Formula; System; Functional; Remark; Result
amorphous In-Ga-Zn-O (In:Ga:Zn = 2:1:2); "Zn atom (with a share of the trapped electrons; neighbours O at 1.95, 2.00 and 2.24 Å; nearest metal In at 2.56 Å; 4.37 Å from the defect) at interstitial H (charge -1; as a hydroxyl; nearest metals Zn at 2.4 Å, Zn at 2.5 Å, In at 2.7 Å, In at 2.9 Å and In at 3.0 Å)"; r²SCAN; "not checked against measurements; a learned potential made the glass; it may ionize in a larger cell; metals trap two of the electrons, and in HSE06 such forms are almost never as stable as charge +1; includes a lasting rearrangement of the glass; without the cell's charged background, about 0.2 eV higher per unit of positive charge; with the core hole its sign may differ"; "initial-state Zn 1s core-level shift (CLS) from the mean Zn binding energy in the defect-free film 0.54 eV; initial-state zinc 1s core-electron binding energy minus that of the same atom without the defect 0.52 eV"
Cu substituting for Al at the Σ5 (210)[001] symmetric tilt grain boundary in CsCl-type NiAl; one solute atom per 0.73 nm²; PBEsol; not checked against measurements; change in ideal work of separation per segregant atom, Rice-Wang thermodynamic model, segregant at its most favourable site on either fracture surface (negative if embrittling) -0.19 eV